Simulation summary

At the r2SCAN+rVV10 level, LiAlP2S6 in P312 shows a density of 2.45 g cm⁻³ and an atomization energy per atom of 3.84 eV/atom.

At the HSE level, triclinic Cs₃AuO₃ in No. 2 shows a theoretical energy gap of 3.4 eV.

According to r2SCAN+rVV10, orthorhombic InTaS₃I in No. 29 has a V/N of 28 Å3/atom.

According to r²SCAN, orthorhombic MgFe₂CrO₆ in No. 33 has a V/N of 10 Å3/atom.

At the r²SCAN level, rhombohedral UAs in No. 166 shows an energy released on reaction with ice of 1.87 eV per molecule.

According to r²SCAN, tetragonal Eu₂CuAl₄Ge₂ in No. 139 has a formation energy of -0.5 eV/atom.

According to HSE, orthorhombic BaLaCuSe₃ in No. 63 has a V/N of 28 Å3/atom.

At the r²SCAN level, hexagonal GdCo₄B in No. 191 shows a density of 8.99 g cm⁻³, an E_hull (compound itself excluded from the hull) of 51 meV atom⁻¹, an atomization energy per atom of 5.04 eV/atom and a total density of states (TDOS) at E_F of 0.99 per eV per atom.